DFT results

## InGaZnO₄ (amorphous, quench rate = 270 K/ps), O atom (of those within 4 Å) whose 1s level changes most at an O vacancy (charge +2)
HSE06 on r2SCAN geometries results
remark: such values missed their lab check; a learned potential made the glass; some sites aren't minima in HSE06; some sites include a lasting rearrangement of the glass
size of the quadrupole coupling C_Q of ¹⁷O (mean over 34 sites): 4.15 MHz
size of the quadrupole coupling C_Q of ¹⁷O (lowest of 34 sites): 0.97 MHz
size of the quadrupole coupling C_Q of ¹⁷O (highest of 34 sites): 7.35 MHz
scatter (1σ) of the size of the quadrupole coupling C_Q of ¹⁷O (over 34 sites): 1.81 MHz

## otherwise H-covered Ge(001)-2×1, reaction Ga(C2H5)3(g) → Ga(C2H5)2* + C2H5* (dissociative adsorption) at the two atoms of one dimer (bare Ge and bare Ge), 2.56 nm² cell
r2SCAN+rVV10 results
remark: not checked against measurements
adsorption energy before reaction (negative if bound): -1.02 eV
reaction energy (from the separated reactants to the product): -2.50 eV

## wurtzite GaN [#186], Sc-for-Ga substitution complexed with a Li-for-Ga substitution, charge -1, spin 1/2, about C1 symmetry, nucleus: Ga with 4 N at 1.93 to 1.95 Å, 1.94 Å from the atom with the most spin, the lower in isotropic coupling's size of 2 such
DFT-HSE06 results
remark: the isotropic part lacks core polarization
principal ⁶⁹Ga hyperfine value (smallest in size): -98.7 MHz
principal ⁶⁹Ga hyperfine value (middle in size): -99.4 MHz
principal ⁶⁹Ga hyperfine value (largest in size): -101 MHz

## tetragonal NbP [#109], free-standing 0.66 nm thick (112) film, 6 atomic layers thick, different top and bottom surfaces, ordered adsorption of Cl (3.4 atoms/nm²) on the Nb-terminated top only, conduction along [1-10] at 300 K, resolved by projecting onto atom-centered spheres
DFT-r2SCAN results
remark: magnetic here, unlike the bulk, perhaps spuriously; functionals differ widely on its moments
share of the ballistic conductance (layer 6 from the top, P): 3.0 %

## HF₂⁻-induced splitting of TiF₃-OTi(OH)₃ (TiO₂ model cluster) at its Ti–O bond under aqueous conditions, 3 added explicit waters, c(etchant) = 1 mol/L, via initial addition of the new group to the metal
ωB97M-V/SMD//B3LYP-D4 results
remark: this method missed its lab check; the metal has fewer neighbors than in many solids, so may react far more easily than its film; the metal may hold too few waters; ωB97M-V's barriers on metals are below measured ones; forms with a further bridge, which can be much lower, were left out
gas-phase electronic part of the Gibbs energy barrier at 25 °C: -79.2 kJ/mol
continuum solvation part of the Gibbs energy barrier at 25 °C: 156.8 kJ/mol
zero-point part of the Gibbs energy barrier at 25 °C: -6.4 kJ/mol
thermal enthalpy part of the Gibbs energy barrier at 25 °C: -1.6 kJ/mol
entropic (-TΔS) part of the Gibbs energy barrier at 25 °C: 0.7 kJ/mol

## HfZrO4 [Pc], Al on Zr's site next to W on Hf's site, polar orthorhombic phase, Hf and Zr in alternate (001) planes, charge -2, spin 3/2, about C1 symmetry, nucleus: Zr with 7 O at 2.02 to 2.41 Å, 3.06 Å from the atom with the most spin
r2SCAN on HSE06 geometries results
remark: not checked against measurements
quadrupole coupling eQVzz/h of ⁹¹Zr: 28.4 MHz

## the gas-phase ion-pair formation e⁻ + NiCl2(tmeda) → NiCl2⁻ + tmeda⁺ + e⁻, tmeda: tetramethylethylenediamine
B2GP-PLYP-D3(BJ)//ωB97X-D3(BJ) results
remark: not checked against measurements
thermochemical threshold energy at 0 K: 6.09 eV

## AlN(0001) after 8.0 HCl per nm² adsorb on a surface having three Al–NH₂ and one Al–NH₃ per four top-layer Al atoms, removal of one surface atom as AlCl3(g), 1.00 nm² supercell
HSE06//r2SCAN+rVV10 results
remark: not checked against measurements; an upper bound; the polar slab has an unscreened field
removal energy (at the easiest site found, with any ligands taken from the surface): 5.68 eV

## hydroxylated wurtzite ZnO(0001), with 5.6 bridging OH per nm², Mo atom (bonded to 6 C) of intact adsorbed Mo(CO)6, coverage 0.92 per nm²
HSE06 ΔSCF on r2SCAN+rVV10 geometries results
remark: its lab check passed, but had no case like this; the slab has an unscreened polarization field; the slab's own field lowers the top's lines by roughly 0.2 eV against the substrate's; its calibration, in a metal, may not carry over; a bond of the surface opens; less sure for a transition metal in a compound
core-level Mo 3d5/2 binding energy (from the vacuum level of the adsorbate-free surface, calibrated to one measured line): 231.08 eV

## the gas-phase protolysis NbH3Cp2 + CH3OH → NbH3(CH3O)Cp + CpH
ωB97M-V//ωB97X-D3(BJ) results
remark: this method missed its lab check on activation energies
activation enthalpy at 298 K (from separated reactants, singlet path): 150.3 kJ/mol

## bare Mo(110) surface, band of the C-C stretch of CH bonded to two C, Mo and Pt (mixed with the bend of CH bonded to two C and three Mo; the higher in wavenumber of 2 such; one mode per cell) at the reacting site after the step Pt(MeCp)Me3 → Pt(MeCp)Me2* + Me*, 1.1 nm² surface cell
r2SCAN+rVV10 results
remark: not checked against measurements; other bonds also changed, which the equation doesn't show; the product may have lower forms
infrared intensity (per cell, field normal to the surface): 0.3 km/mol

## Si(100)-(2×1), with one H on each dimer atom, C atom (in C7H9Mn; bonded to 3 C and Mn) of the adsorbed product of the step Si-H* + Mn(EtCp)2 → Si-Mn(EtCp)* + EtCpH, coverage 0.85 per nm²
r2SCAN on r2SCAN+rVV10 geometries results
remark: the product may have lower forms
Bader charge of C (ground state): -0.05 e
Bader charge of C (with the core hole, counting its charge): -1.20 e
adsorbate's gain of Bader electrons with the core hole (which overstates the charge transfer): 0.26

## interstitial H in amorphous In-Sn oxide (In:Sn = 5:1), charge -1, as a hydroxyl whose O is bonded to In at 2.21 Å, In at 2.24 Å, with the next O 1.83 Å from H
DFT-r2SCAN results
remark: a learned potential made the glass; this method's wavenumbers just missed their lab check
harmonic O-H stretch wavenumber: 3366 cm-1
O-H bond length: 0.983 Å
Bader charge of H: 0.59 e

## reaction CH3C(CH2)CH2* → tmm* + H* on Al-terminated NiAl(100), tmm: trimethylenemethane
harmonic transition-state theory on r2SCAN+rVV10//rev-vdW-DF2 results
remark: the same calculation in rev-vdW-DF2 missed its lab check on barriers
log10 of the forward rate constant in s⁻¹ (200 °C): 5.3
log10 of the forward rate constant in s⁻¹ (300 °C): 6.7
log10 of the forward rate constant in s⁻¹ (400 °C): 7.6
log10 of the backward rate constant in s⁻¹ (300 °C, per site at unit coverages): -0.9

## HF-facilitated splitting of the Si–N linkage of Si(NHSiH₃)₂F-NHSiH₃ (a molecular model of silicon nitride) by water in aqueous media, explicit solvation by 3 further H2O, 1 mol dm⁻³ etchant, by an associative mechanism
ωB97M-V/SMD//B3LYP-D4 results
remark: this method missed its lab check; the change with temperature is unreliable; another of the molecules may react from a side branch more easily; ωB97M-V's Si-N barriers are far below those from measured etch rates
Gibbs energy barrier at 80 °C (largest rise from the reactants or any minimum reached first): 70.5 kJ/mol

## cubic Co [#225], Ti-C pair (Ti on Co's site and interstitial C), 108 atoms in the defect-free supercell
RPBE on rescaled r2SCAN geometries results
remark: not checked against measurements; only an order of magnitude, with no vibrational entropy
log10 of the equilibrium pairing constant (the pairs' concentration over the product of the lone atoms', all per host atom, in dilute solution at 100 °C): 2.6
log10 of the equilibrium pairing constant (the pairs' concentration over the product of the lone atoms', all per host atom, in dilute solution at 400 °C): 1.9

## cubic ordered AlSb₀.₁₂₅As₀.₈₇₅ [#216], Br-for-As substitution, ordered alloy, 24g site, 4 Al neighbours at a mean 2.47 Å
DD-RSH-CAM results
distance from the Br atom to its nearest neighbour, Al (charge +2): 2.70 Å
displacement of the Br atom from the lattice site (charge +2): 0.04 Å
distance from the Br atom to its nearest neighbour, Al (charge 0): 2.50 Å
displacement of the Br atom from the lattice site (charge 0): 0.88 Å

## reaction Cu(P(CH3)3)(acac)* → Cu(acac)* + P(CH3)3* on Al-terminated θ-CuAl2(001) precovered with 2.7 CH3CH(CH2)CH3 per nm², 1.83 nm² cell, acac: acetylacetonate
optB88-vdW//rev-vdW-DF2 results
remark: the same calculation in rev-vdW-DF2 missed its lab check on clean surfaces' barriers; the saddle has no imaginary mode on a rigid slab; the surface itself rearranges; the search may have missed a lower arrangement of the layer; further bonds break past the saddle
energy of the transition state relative to the gas-phase reactant: -3.26 eV

## hydroxylated (-111) surface of monoclinic HfO₂ with 2.3 terminal and 2.3 bridging OH groups per nm², N atom (in C12H30N4W; bonded to C and W, and to Hf of the surface) of reacted W(NtBu)2(NMe2)2 (turned into C12H31N4OW (with OH from the slab, on Hf and O)), 0.57 nm⁻² coverage
PBEsol ΔSCF on r2SCAN+rVV10 geometries results
remark: not checked against measurements; other products may be lower
core-level N 1s binding-energy shift (relative to N bonded to C and W in gaseous W(NtBu)2(NMe2)2): -0.31 eV

## amorphous In-Ga-Zn oxide (In:Ga:Zn = 1:3:2), O atom (bonded to 1 Ga and 2 Zn; 3.84 Å from the defect) at interstitial H (charge +1; as a hydroxyl; nearest metals Zn at 2.4 Å, In at 2.5 Å, Zn at 2.6 Å, Ga at 2.8 Å and Zn at 3.5 Å)
DFT-r2SCAN results
remark: such values missed their lab check; a learned potential made the glass
quadrupole coupling C_Q of ¹⁷O: 4.42 MHz
field-gradient asymmetry η: 0.38

## amorphous InGaZnO_x (In/Ga/Zn molar ratio 2/3/1), O atom (neighbours Ga at 1.83 Å (which has 4 O), Ga at 1.87 Å (4 O), In at 2.20 Å (6 O); 3.54 Å from the defect) at interstitial H (charge -1; as H on metal; nearest metals Zn at 1.6 Å, Zn at 1.8 Å, In at 2.6 Å, Ga at 3.1 Å and Ga at 3.4 Å)
LAK on r2SCAN geometries results
remark: such values missed their lab check; a learned potential made the glass; usually not the lowest form at this charge; includes a lasting rearrangement of the glass
quadrupole coupling C_Q of ¹⁷O: 3.81 MHz
field-gradient asymmetry η: 0.88

## alpha-Al2O3 [R-3c], Cl on O's site next to Y on Al's site, charge +2, spin 1/2, about C1 symmetry, nucleus: O with 3 Al at 1.87 to 2.00 Å, with the most spin
r2SCAN on HSE06 geometries results
remark: in a test radical the isotropic part was over 25% off the all-electron value
isotropic ¹⁷O hyperfine coupling a: -77.9 MHz
axial ¹⁷O hyperfine coupling b (A∥ = a + 2b): -95.3 MHz

## wurtzite CdS (P6₃mc) in which In replaces 6.25% of the Cd atoms, a dopant density of 1.2×10²¹ cm⁻³, neutral dopants in a periodic supercell, lattice constants fixed at the undoped r2SCAN+rVV10 values, without SOC
LAK on r2SCAN geometries results
remark: not checked against measurements
shift on doping of the lowest level into which the conduction band edge splits: -0.213 eV
spectral weight of the lowest level into which the conduction band edge splits: 91 %
shift on doping of the second-lowest level into which the conduction band edge splits: 0.904 eV
spectral weight of the second-lowest level into which the conduction band edge splits: 9 %

## polar orthorhombic (Pca21) Hf0.5Zr0.5O2 with N on 3.12% of the anion sites and compensating vacancies on 1.56% of the O sites, (001) film at -2% biaxial strain, one quasi-random Hf16Zr16O61N2 cell, single domain, axis 1 the long one and 3 along the polarization as counted from fluorite
DFT-PBEsol results
remark: not checked against measurements
elastic constant C44: 83 GPa
elastic constant C55: 93 GPa
elastic constant C66: 133 GPa